First-principles data

According to DFT-LDA, Ta5Se2 (I4/mmm) has a density of states within about 0.2 eV of the Fermi level of 0.634 states/eV per atom. According to HSE06 hybrid DFT, As at the Ge position (As_{Ge}) (site 4 of 6) in Ge3Si (P2_1/m) (site fraction 1/24) has a theoretical widest gap near the Fermi level of 0.395 eV and a theoretical gap between filled and empty levels of 0.000 eV. At the HSE06 hybrid DFT level, La2GaTe(11-20) surface (R-3m) (4.3-Å-thick slab) (remark: doubtful: it includes the strain energy of another functional's geometry) shows a surface energy of 0.84 J/m². According to r2SCAN meta-GGA, SrCu2Al3 (Cmcm) has a lattice constant a of 10.52 Å, a lattice constant b of 8.096 Å and a lattice constant c of 5.156 Å. According to GGA-PBEsol, a neutral Ti vacancy (next to 12 Ti) in Ti7Al (Fm-3m) (32-atom cell) has a density of states within about 0.4 eV of the Fermi level of 1.425 states/eV per atom. At the r2SCAN+SOC level, As at the Si position (As_{Si}) (5-fold site) in Ca2Pt7GaSi3 (I-4m2) (site fraction 1/6) shows a density of states within about 0.4 eV of the Fermi level of 0.307 states/eV per atom. According to GGA-PBEsol, Ti at the Sc position (Ti_{Sc}) in ScIrSn (P4/nmm) (site fraction 1/8) (remark: doubtful: the average over energy may be far from the value at the Fermi level itself, and can even change the other way) has a density of states within about 0.4 eV of the Fermi level of 0.448 states/eV per atom. According to r2SCAN meta-GGA, In3GaAl4Sb8 (Pm) has a theoretical widest gap near the Fermi level of 0.636 eV and a theoretical gap between filled and empty levels of 0.636 eV. According to HSE06 hybrid DFT, Pb at the Ga position (Pb_{Ga}) (site 2 of 3) in Sr2PdZn3Ga4 (C222) (site fraction 1/12) has a density of states within about 0.4 eV of the Fermi level of 0.352 states/eV per atom. According to HSE06 hybrid DFT, P at the S position (P_{S}) (site 3 of 4) in ZrVS4 (Pc) (site fraction 1/16) has a net spin moment of the cell of 3.022 μB and a largest spin moment on one atom of 1.328 μB. According to r2SCAN meta-GGA, Zn at the vanadium position (Zn_{V}) in TaVO5 (Pnma) (site fraction 1/4) (remark: doubtful: the moment doesn't fit the electron count, so bands are partly filled on this k-mesh) has a net spin moment of the cell of 2.5 μB and a largest spin moment on one atom of 1.028 μB. According to r2SCAN+SOC, HfNb11(010) surface (Cmmm) (20.9-Å-thick slab) (remark: doubtful: it includes the strain energy of another functional's geometry) has a surface energy of 2.23 J/m².